Computed values

| Formula | Symmetry | Case | Theory | Density of states within about 0.2 eV of the Fermi energy [states/eV per atom] | Mean Fermi velocity ⟨vF⟩ [10⁵ m/s] | ħω_p (directional average) [eV] | Directionally averaged resistivity–mean free path product [10⁻¹⁶ Ω m²] | Strain energy Es [meV per atom] | Average in-plane stress (tensile positive) [GPa] | experimental value |
|---|---|---|---|---|---|---|---|---|---|---|
| fluorite-type CoSi2 | Fm-3m | +1% biaxial strain in the (110) plane | r²SCAN | 0.329 | 7.712 | 6.498 | 9.390 | 2.585 | 3.221 | unstrained CoSi2 (Fm-3m): plasma energy = 5.8 eV (optical) |